Simulation summary

[DFT (PBEsol)] ordered Mg0.4Zn0.6O (Cm, monoclinic): average electron effective mass = 0.24 mₑ
[MACE-MPA-0 (machine-learned potential)] Fe3CoPt2 (P4/mmm, tetragonal): lowest zone-center optical phonon frequency (negative if imaginary) = 67.22 cm⁻¹
[HSE06 hybrid DFT] HfTaCN (Pmma, orthorhombic): N(E) within ~0.2 eV of EF = 0.179 states/eV per atom
[HSE06 hybrid DFT] ScBiS3 (R3c, rhombohedral), +1.6% [1-100] uniaxial strain: lowest zone-center optical phonon frequency (negative if imaginary) = 41.85 cm⁻¹
[GFN1-xTB (tight binding)] ordered InP0.5As0.5 (C2/m, monoclinic): lowest zone-center optical phonon frequency (negative if imaginary) = 17.72 cm⁻¹
[evGW0@r²SCAN] Cu2CdSiSeTe3 (Cm, monoclinic), -2% [100] uniaxial strain: theoretical minimum vertical band gap = 0.979 eV
[r2SCAN meta-GGA] ordered Ga0.2Al0.8N (I4/m, tetragonal), at 8 GPa: cell parameter a = 6.386 Å, unit-cell edge length c = 4.036 Å, mass density = 4.997 g cm⁻³, average nearest-neighbour interatomic distance = 1.991 Å, shortest Ga–X distance (X in the first shell) = 2.018 Å, maximum first-shell Ga–neighbour separation r_max = 2.062 Å
[optB88-vdW] ordered PtSi0.5Ge1.5 (P3m1, trigonal), lattice parameters set to Sn2SiGe3 values (remark: doubtful: a control may not isolate what it is meant to, or may not be quite as described): lowest zone-center optical phonon frequency (negative if imaginary) = 31.05 cm⁻¹
[SCAN] Hf2GeAs3 (P-4m2, tetragonal): formation enthalpy = -0.77 eV atom⁻¹
[HSE06 hybrid DFT] ordered In0.8Ga0.2P0.8As0.2 (I-4m2, tetragonal), at 2 GPa: lowest zone-center optical phonon frequency (negative if imaginary) = 49.50 cm⁻¹
[HSE06 hybrid DFT] ordered Sn1.5Si0.5C3 (R3m, rhombohedral): formation enthalpy = 1.06 eV atom⁻¹
[MACE-MPA-0 (machine-learned potential)] CaRuNiO6 (P312): volume = 12.5 Å³/atom
[LAK] ordered Hf0.5Zr0.5RuSb (P-4m2, tetragonal): formation enthalpy = -0.61 eV atom⁻¹
[DFT-LDA] Mo2SSe2Te (Pm) (remark: without LO-TO splitting): highest Γ-point phonon frequency = 404 cm⁻¹
[SOGGA11] HfCr5Ga2 (P-4m2, tetragonal): N(E) within ~0.2 eV of EF = 0.933 states/eV per atom
[r²SCAN-L] CrMn2Ga (Fm-3m) (remark: doubtful): volume = 13.6 Å³/atom